DFT results

compound	space group	case	functional	result
Ca2Al6O11	P42/mnm	(110) surface	r²SCAN	surface energy 2.0 J/m2
CaSi₂S₅	I-42d, no. 122	-	r²SCAN	volume 23 Å³/atom
AlGaCs₂Se₄	C2, no. 5	-	the study of doping limits (r2SCAN, against HSE06's band edges)	p-type doping limit above the valence-band top -0.29 eV
LaGeO₂N	C2/c, no. 15	-	r2SCAN+rVV10	density 5.51 g/cm³; energy above competing phases 47 meV/atom; cohesive energy 6.01 eV/atom
Sr₃TeO₆ (strontium orthotellurate)	P2₁/c, no. 14	-	r2SCANh	net magnetic moment 0.0 μB/atom
AuW₂Ta₄Te	Cmcm, no. 63	-	r²SCAN	net magnetic moment 0.0 μB/atom
SnCd₃₀Se₂₁S₁₁	Cm, no. 8	-	r2SCAN+rVV10	volume 27 Å³/atom
Li₄C₃	C2/m, no. 12	-	r2SCAN+rVV10	net magnetic moment 0.0 μB/atom
Mn₄SiBi₂	I4/mcm, no. 140	-	r²SCAN	density 8.26 g/cm³; energy above competing phases 130 meV/atom; cohesive energy 3.21 eV/atom; states at Fermi level 0.51 per eV per atom
orthorhombic bismuth tantalate	-	-	r²SCAN	shear modulus 49 GPa; Young's modulus 126 GPa
ThLi₂O₃	Cmmm, no. 65	-	r²SCAN	density 5.98 g/cm³; energy above competing phases 127 meV/atom; cohesive energy 5.90 eV/atom
SnK₄Se₄	P-43n, no. 218	-	r2SCAN+rVV10	formation energy -1.2 eV/atom
Ir₂NiGe₆	P4/mbm, no. 127	-	r²SCAN	density 10.09 g/cm³; energy above competing phases 59 meV/atom; cohesive energy 4.85 eV/atom; states at Fermi level 0.23 per eV per atom
BaCN₂ (barium cyanamide)	R-3m, no. 166	(01-12) surface	r²SCAN	surface energy 0.3 J/m2
NbKTeO₆	Ima2, no. 46	-	r²SCAN	volume 15 Å³/atom
CuLiO₂	Pnnm, no. 58	-	r²SCAN	net magnetic moment 0.0 μB/atom